Computed values

| Compound | Symmetry | Case | Functional | Remark | Isotropic ²⁷Al HFCC [MHz] | ²⁷Al anisotropic hyperfine constant b (A∥ = a + 2b) [MHz] |
|---|---|---|---|---|---|---|
| corundum (alumina) | - | iridium at an interstitial site, charge 0, spin 1/2, about C1 symmetry, nucleus: Al with 5 O at 1.80 to 2.02 Å, 2.4 Å from the atom with the most spin | hybrid DFT (HSE06) | this charge is never the stable one; the isotropic part lacks core polarization | -21.3 | -0.50 |
| wurtzite aluminum nitride | P6<sub>3</sub>mc | pair made of an yttrium-on-aluminum substitution and the nitrogen self-interstitial, charge 0, spin 1/2, about Cs symmetry, nucleus: Al with 5 N at 1.88 to 1.91 Å, 1.9 Å from the atom with the most spin | PBEsol on HSE06 geometries | the isotropic part lacks core polarization | -11.1 | 0.95 |